{"formula": "hydroxylated monoclinic HfO2 (001) facet with 7.6 μ-OH groups per nm²", "case": "F atom (bonded to Hf of the surface) of reacted F2 (split into 2 × F (on Hf)), coverage 0.95 per nm²", "xc": "HSE06 ΔSCF on r2SCAN+rVV10 geometries", "remark": "not checked against measurements; other products may be lower", "BE(F 1s) − BE(F 1s, F bonded to F in F2 gas) [eV]": -8.23}
{"formula": "non-passivated (11-20) surface of 4H-SiC", "case": "F atom (bonded to Si of the surface) of reacted HF (split into F (on Si) and H (on C)), coverage 0.93 per nm²", "xc": "r2SCAN ΔSCF on r2SCAN+rVV10 geometries", "remark": "not checked against measurements; other products may be lower", "F 1s XPS chemical shift referenced to the F atom bonded to H in the free HF molecule [eV]": -3.70, "ΔBE_initial(F 1s) vs. F bonded to H in HF(g) [eV]": -0.24, "F 1s BE shift due to final-state effects, referenced to F bound to H in HF vapor [eV]": -3.46}
{"formula": "Si3N4(0001) (β phase, NH2: 6.0 nm⁻², NH: 6.0 nm⁻²)", "case": "F atom (bonded to Cl; accepting an H bond from N; one of 3 alike) of intact adsorbed ClF3, coverage 0.67 per nm²", "xc": "r2SCAN ΔSCF on r2SCAN+rVV10 geometries", "remark": "not checked against measurements; at best metastable, as a reacted form is lower; less sure, as electrons probably drifted into a level that the hole pulls down", "F 1s CLS relative to gas-phase ClF3 (F bonded to Cl, averaged over 3 atoms) [eV]": -5.15, "final-state (screening) contribution to the F 1s binding-energy shift relative to F bonded to Cl in gaseous ClF3, averaged over 3 such atoms [eV]": -1.93}
{"formula": "hydroxylated monoclinic ZrO2 (-111) facet with 4.5 μ-OH groups per nm²", "case": "F atom (bonded to C, and to Zr of the surface) of intact adsorbed hexafluorobutadiene, coverage 0.75 per nm²", "xc": "r2SCAN ΔSCF on r2SCAN+rVV10 geometries", "remark": "not checked against measurements", "shift in fluorine 1s binding energy from that of fluorine bonded to carbon at a distance of 1.31 Å in C4F6 vapour [eV]": -3.38, "initial-state part of the F 1s shift (relative to F bonded to C in gaseous C4F6, 1.31 Å from its heavy neighbour) [eV]": -1.40, "final-state (screening) part of the F 1s shift (relative to F bonded to C in gaseous C4F6, 1.31 Å from its heavy neighbour) [eV]": -1.98}
{"formula": "bare anatase TiO2(101)", "case": "F atom (bonded to B, and to Ti of the surface) of intact adsorbed BF3, coverage 0.86 per nm²", "xc": "r2SCAN ΔSCF on r2SCAN+rVV10 geometries", "remark": "not checked against measurements", "F 1s XPS chemical shift referenced to the F atom bonded to B in the free BF3 molecule [eV]": -3.81, "ΔBE_initial(F 1s) vs. F bonded to B in BF3(g) [eV]": -1.01, "F 1s BE shift due to final-state effects, referenced to F bound to B in BF3 vapor [eV]": -2.80}
{"formula": "Si-terminated bare CoSi2(111) surface (outermost trilayer Si-Co-Si)", "case": "F atom (bonded to C; F-C 1.34 Å; one of 2 alike) of intact adsorbed hexafluorobutadiene, coverage 0.91 per nm²", "xc": "r2SCAN ΔSCF on r2SCAN+rVV10 geometries", "remark": "not checked against measurements; at best metastable, as a reacted form is lower", "ΔE_B(F 1s) + Φ(adsorbate-free surface), relative to gaseous C4F6 F bonded to C at 1.35 Å [eV]": -2.00, "initial-state part of the F 1s shift (relative to F bonded to C in gaseous C4F6, F-C 1.35 Å, after adding the adsorbate-free surface's work function) [eV]": 0.15, "final-state (screening) part of the F 1s shift (relative to F bonded to C in gaseous C4F6, F-C 1.35 Å, after adding the adsorbate-free surface's work function) [eV]": -2.15}
{"formula": "Cl–Si(111) (one Si–Cl bond per top-layer atom)", "case": "F atom (bonded to Si of the surface; F-surface Si 1.60 Å) of reacted F2 (split into 2 × F (on Si)), coverage 0.87 per nm²", "xc": "HSE06 ΔSCF on r2SCAN+rVV10 geometries", "remark": "not checked against measurements; other products may be lower", "BE(F 1s) − BE(F 1s, F bonded to F in F2 gas) [eV]": -6.35}
{"formula": "bare hexagonal La2O3(0001)", "case": "F atom (bonded to 2 La of the surface) of reacted SF6 (split into F4S (on La) and 2 × F (on La)), coverage 0.83 per nm²", "xc": "PBEsol ΔSCF on r2SCAN+rVV10 geometries", "remark": "not checked against measurements; other products may be lower; a little less sure, as it converged slowly", "F 1s XPS chemical shift referenced to the F atom bonded to S in the free SF6 molecule [eV]": -6.13}
{"formula": "bare α-Al2O3(0001)", "case": "F atom (bonded to Si, and to Al of the surface) of intact adsorbed SiF2, coverage 0.73 per nm²", "xc": "HSE06 ΔSCF on r2SCAN+rVV10 geometries", "remark": "not checked against measurements; partly dissociated, with a bond stretched by over 18%; at best metastable, as a reacted form is lower", "F 1s XPS chemical shift referenced to the F atom bonded to Si in the free SiF2 molecule [eV]": -1.45}
{"formula": "dehydrated amorphous SiO2 surface exposing strained silicon atoms and bearing 1.4 free OH groups per square nanometer", "case": "F atom (in ClF; bonded to Cl) of reacted ClF3 (split into ClFO (with O from the slab, with no bond to the surface) and 2 × F (on Si)), coverage 0.69 per nm²", "xc": "r2SCAN ΔSCF on r2SCAN+rVV10 geometries", "remark": "not checked against measurements; one small patch, and a learned potential made the glass; the surface is metastable, as it has a lower form; other products may be lower; less sure, as electrons probably drifted into a level that the hole pulls down", "F 1s CLS relative to gas-phase ClF3 (F bonded to Cl, averaged over 3 atoms) [eV]": -0.54, "final-state (screening) contribution to the F 1s binding-energy shift relative to F bonded to Cl in gaseous ClF3, averaged over 3 such atoms [eV]": -1.07}
{"formula": "bare InP(110)", "case": "F atom (bonded to P of the surface) of reacted SF6 (split into F3S (with no bond to the surface), 2 × F (on In) and F (on P)), coverage 0.68 per nm²", "xc": "PBEsol ΔSCF on r2SCAN+rVV10 geometries", "remark": "not checked against measurements; other products may be lower", "F 1s XPS chemical shift referenced to the F atom bonded to S in the free SF6 molecule [eV]": -4.08}
{"formula": "adsorbate-free Al (111) facet", "case": "F atom (bonded to Al of the surface) of reacted ClF3 (split into Cl (on Al) and 3 × F (on Al)), coverage 0.91 per nm²", "xc": "RPBE ΔSCF on r2SCAN+rVV10 geometries", "remark": "not checked against measurements; other products may be lower", "ΔE_B(F 1s) + Φ(adsorbate-free surface), relative to the average over 3 F bonded to Cl in gaseous ClF3 [eV]": -4.32}
{"formula": "hydroxylated (010) surface of β-Ga2O3 with OH densities of 5.8 nm⁻² (terminal) and 5.8 nm⁻² (bridging)", "case": "F atom (in C2F3O2; bonded to C; one of 3 alike) of the adsorbed product of the step OH* + CF3COOH → O2CCF3* + H2O, coverage 0.73 per nm²", "xc": "PBEsol ΔSCF on r2SCAN+rVV10 geometries", "remark": "not checked against measurements; the product may have lower forms", "F 1s XPS chemical shift referenced to the F atom bonded to C in the free CF3COOH molecule [eV]": -1.27}